Computed values

When the reaction Cu(hfac)2 → Cu(hfac)* + hfac* (Cu(hfac)2 = bis(hexafluoroacetylacetonato)copper) at a full inhibitor layer of aniline (bound by aniline → C6H6N* + ½ H2; 5.4 per nm²), less one molecule per cell, on clean Cu(111) (surface cell area 1.48 nm², p = 10 Pa) is calculated with transition-state theory on r2SCAN+rVV10 (remark: not checked against measurements; a lower path may exist; crowded by its periodic images; from a constrained structure, not a true saddle; other bonds change too; with estimated vibrations), the log10 of the prefactor of the reaction from the adsorbed state in s⁻¹ (250 °C) is 14.0 and the log10 of the rate constant of the reaction from the adsorbed state in s⁻¹ (250 °C) is -36.1. When the reaction O-[C6H11]* + Hf(NMe2)4 → O-Hf(NMe2)3* + [C6H11]NMe2 (Hf(NMe2)4 = tetrakis(dimethylamido)hafnium) at a full inhibitor layer of 3-hexyne (bound by hexyne + H* → C6H11*; 3.1 per nm²), less one molecule per cell, on TiN(111), with a full layer of O in the places of the next N, and H on one O in three (1.62 nm² cell, gas at 10 Pa) is calculated with transition-state theory on r2SCAN+rVV10 (remark: not checked against measurements; a surface atom is drawn up, over an unknown barrier; from a constrained structure, not a true saddle; other bonds change too; with estimated vibrations), the log10 of the prefactor of the reaction from the adsorbed state in s⁻¹ (250 °C) is 9.9 and the log10 of the rate constant of the reaction from the adsorbed state in s⁻¹ (250 °C) is -22.4. When the reaction [C2H5O]* + HfCl4 → Cl* + [C2H5O]HfCl3 at a full inhibitor layer of ethanol (bound by EtOH → C2H5O* + ½ H2; 7.8 per nm²) on bare cubic TaN(100), distorted (surface cell area 1.54 nm², p = 10 Pa) is calculated with transition-state theory on r2SCAN+rVV10 (remark: not checked against measurements; a structure isn't fully relaxed; from a constrained structure, not a true saddle; its electronic state is in doubt; the ideal slab's distortion is peculiar to this cell; with estimated vibrations), the log10 of the prefactor of the reaction from the adsorbed state in s⁻¹ (250 °C) is 11.6 and the log10 of the rate constant of the reaction from the adsorbed state in s⁻¹ (250 °C) is -34.2. We ran transition-state theory on r2SCAN+rVV10 on the reaction Si3H8 → SiH(SiH3)2* + H* on amorphous HfO2 with 6.7×10¹⁴ OH/cm² (surface cell area 1.19 nm², p = 10 Pa) (remark: this method missed its lab check on sticking probabilities; one patch of a glass that a learned potential made; with estimated vibrations) and found that its log10 of the prefactor of the reaction from the adsorbed state in s⁻¹ (250 °C) is 11.0 and its log10 of the rate constant of the reaction from the adsorbed state in s⁻¹ (250 °C) is 1.5. When the reaction [C4H9S]* + MoO2Cl2 → Cl* + [C4H9S]MoO2Cl at a full inhibitor layer of butanethiol (bound by BuSH + NH2* → C4H9S* + NH3; 3.4 per nm²), less one molecule per cell, on dimerized Si(100)-(2×1) slab bearing one NH2 per dimer along one side of the row and one H per dimer along the other (surface cell area 1.18 nm², p = 10 Pa) is calculated with transition-state theory on r2SCAN+rVV10 (remark: not checked against measurements; with estimated vibrations), the log10 of the prefactor of the reaction from the adsorbed state in s⁻¹ (400 °C) is 10.7 and the log10 of the rate constant of the reaction from the adsorbed state in s⁻¹ (400 °C) is 0.7. When the reaction O-[C4H12NSi]* + MoCl5 → O-MoCl4* + [C4H12NSi]Cl at a full inhibitor layer of bis(dimethylamino)dimethylsilane (bound by SiMe2(NMe2)2 + H* → SiC4H12N* + C2H7N; 2.0 per nm²) on amorphous MoO3 with 4.1 OH per nm² (a model of molybdenum's native oxide) (1.46 nm² cell, gas at 10 Pa) is calculated with transition-state theory on r2SCAN+rVV10 (remark: not checked against measurements; a structure isn't fully relaxed; one patch of a glass that a learned potential made; with estimated vibrations), the log10 of the prefactor of the reaction from the adsorbed state in s⁻¹ (400 °C) is 13.1 and the log10 of the rate constant of the reaction from the adsorbed state in s⁻¹ (400 °C) is 6.5. When the reaction MoO2Br* + H2 → (MoO2Br·H2)* (with its H-H bond parted) on amorphous WO3 slab with 4.1 OH per nm², standing in for the native oxide on W, on which O-H* + MoO2Br2 → O-MoO2Br* + HBr has taken place (surface cell area 1.46 nm², p = 10 Pa) is calculated with transition-state theory on r2SCAN+rVV10 (remark: not checked against measurements; a spin crossing wasn't calculated; one patch of a glass that a learned potential made; the path was followed in a higher electronic state; with estimated vibrations), the log10 of the prefactor of the reaction from the adsorbed state in s⁻¹ (250 °C) is 10.1 and the log10 of the rate constant of the reaction from the adsorbed state in s⁻¹ (250 °C) is -6.7. When the reaction [C4H9S]* + Hf(MeCp)2Me2 → Me* + [C4H9S]Hf(MeCp)2Me (Hf(MeCp)2Me2 = dimethylbis(methylcyclopentadienyl)hafnium) at a full inhibitor layer of butanethiol (bound by BuSH → C4H9S* + ½ H2; 6.1 per nm²), less one molecule per cell, on clean W(110) (surface cell area 1.48 nm², p = 10 Pa) is calculated with transition-state theory on r2SCAN+rVV10 (remark: not checked against measurements; from a constrained structure, not a true saddle; the reference layer relaxed to a lower form; with estimated vibrations), the log10 of the prefactor of the reaction from the adsorbed state in s⁻¹ (250 °C) is 11.3 and the log10 of the rate constant of the reaction from the adsorbed state in s⁻¹ (250 °C) is -39.9. When the reaction Mo(MeCp)(CO)2(NO) → Mo(MeCp)(CO)(NO)* + CO (Mo(MeCp)(CO)2(NO) = dicarbonyl(methylcyclopentadienyl)(nitrosyl)molybdenum) at a full inhibitor layer of acetic acid (bound by AcOH + OH* → C2H3O2* + H2O; 3.4 per nm²), less one molecule per cell, on amorphous SiO2 with 4.1×10¹⁴ OH/cm² (surface cell area 1.45 nm², p = 10 Pa) is calculated with transition-state theory on r2SCAN+rVV10 (remark: not checked against measurements; an unconfirmed saddle; one patch of a glass that a learned potential made; the slab has a lower form; with estimated vibrations), the log10 of the prefactor of the reaction from the adsorbed state in s⁻¹ (250 °C) is 12.0 and the log10 of the rate constant of the reaction from the adsorbed state in s⁻¹ (250 °C) is -5.7. When the reaction O-[C3H9Si]* + Ru(EtCp)2 → O-Ru(EtCp)* + [C3H9Si]EtCp (Ru(EtCp)2 = bis(ethylcyclopentadienyl)ruthenium) at a full inhibitor layer of (dimethylamino)trimethylsilane (bound by SiMe3(NMe2) + H* → SiC3H9* + C2H7N; 2.3 per nm²), less one molecule per cell, on hydroxylated rutile SnO2(110), with 4.7 terminal OH and 4.7 bridging OH per nm² (surface cell area 1.29 nm², p = 10 Pa) is calculated with transition-state theory on r2SCAN+rVV10 (remark: not checked against measurements; a higher saddle may lie on the way; from a constrained structure, not a true saddle; may be too low, as electrons probably enter the slab's coarsely sampled conduction band; sensitive to the slab's thickness; the true top may be higher; with estimated vibrations), the log10 of the prefactor of the reaction from the adsorbed state in s⁻¹ (250 °C) is 14.4. We ran transition-state theory on r2SCAN+rVV10 on the reaction [C4H9S]* + CoCp2 → C5H5* + [C4H9S]Co(C5H5) (CoCp2 = bis(cyclopentadienyl)cobalt) at a full inhibitor layer of butanethiol (bound by BuSH → C4H9S* + ½ H2; 6.1 per nm²), less one molecule per cell, on clean Co(0001) (surface cell area 1.47 nm², p = 10 Pa) (remark: not checked against measurements; a structure isn't fully relaxed; an inhibitor lifts off the surface, over an unknown barrier; from a constrained structure, not a true saddle; its electronic state is in doubt; with estimated vibrations) and found that its log10 of the prefactor of the reaction from the adsorbed state in s⁻¹ (250 °C) is 11.2 and its log10 of the rate constant of the reaction from the adsorbed state in s⁻¹ (250 °C) is -14.3. We ran transition-state theory on r2SCAN+rVV10 on the reaction SiCl4 → SiCl3* + Cl* on buckled-dimer p(2×2) phase of the clean (100) face of germanium (surface cell area 1.28 nm², p = 10 Pa) (remark: this method missed its lab check on sticking probabilities; a lower path may exist) and found that its log10 of the prefactor of the reaction from the adsorbed state in s⁻¹ (250 °C) is 11.9, its log10 of the rate constant of the reaction from the adsorbed state in s⁻¹ (250 °C) is 7.7, its log10 of the reverse rate constant in s⁻¹ (250 °C) is -4.2 and its log10 of the reaction probability per collision (250 °C) is -4.7. When the reaction [C6H5N]H* + MoO2Cl2 → [C6H5N]MoOCl2(OH)* at a full inhibitor layer of aniline (bound by aniline → C6H6N* + H*; 3.6 per nm²) on bare CoSi2(111), ending in a Si-Co-Si trilayer (1.10 nm² cell, gas at 10 Pa) is calculated with transition-state theory on r2SCAN+rVV10 (remark: not checked against measurements; an unconfirmed saddle; with estimated vibrations), the log10 of the prefactor of the reaction from the adsorbed state in s⁻¹ (400 °C) is 10.4 and the log10 of the rate constant of the reaction from the adsorbed state in s⁻¹ (400 °C) is 2.8. We ran transition-state theory on r2SCAN+rVV10 on the reaction MoF6 → MoF4* + F* + F* at a full inhibitor layer of 3-hexyne (bound by hexyne → C6H9* + ½ H2; 3.3 per nm²) on clean Mo(110) (surface cell area 1.54 nm², p = 10 Pa) (remark: not checked against measurements; from a constrained structure, not a true saddle; the adsorbed precursor is ionized, so this holds only at about one per cell; the inhibitors move aside, over an unknown barrier; the top is only an upper limit; the top may be a constrained point on the way into the layer; with estimated vibrations) and found that its log10 of the prefactor of the reaction from the adsorbed state in s⁻¹ (400 °C) is 12.3 and its log10 of the rate constant of the reaction from the adsorbed state in s⁻¹ (400 °C) is 7.7. We ran transition-state theory on r2SCAN+rVV10 on the reaction Ru(tmm)(CO)3 → Ru(tmm)(CO)2* + CO* (Ru(tmm)(CO)3 = tricarbonyl(trimethylenemethane)ruthenium) at a full inhibitor layer of butanoic acid (bound by nPrCOOH → C4H7O2* + ½ H2; 6.3 per nm²) on clean Ru(0001) (surface cell area 1.57 nm², p = 10 Pa) (remark: not checked against measurements; a surface atom is drawn up, over an unknown barrier; from a constrained structure, not a true saddle; the inhibitors move aside, over an unknown barrier; the top may be a constrained point on the way into the layer; with estimated vibrations) and found that its log10 of the prefactor of the reaction from the adsorbed state in s⁻¹ (250 °C) is 12.5 and its log10 of the rate constant of the reaction from the adsorbed state in s⁻¹ (250 °C) is -54.6. We ran transition-state theory on r2SCAN+rVV10 on the reaction Hf(OtBu)4 → Hf(OtBu)3* + OtBu* (with one of the surface's OH pulled off it and onto the Hf in the product's settled form; Hf(OtBu)4 = tetrakis(tert-butoxo)hafnium) on amorphous InGaZnO4 with 6.9×10¹⁴ OH/cm² (surface cell area 2.33 nm², p = 10 Pa) (remark: this method missed its lab check on sticking probabilities; a lower path may exist; includes a rearrangement of the surface; one patch of a glass that a learned potential made; the adsorbed molecule has a nearly broken bond; the slab has a lower form; with estimated vibrations) and found that its log10 of the prefactor of the reaction from the adsorbed state in s⁻¹ (250 °C) is 11.7 and its log10 of the rate constant of the reaction from the adsorbed state in s⁻¹ (250 °C) is -3.3.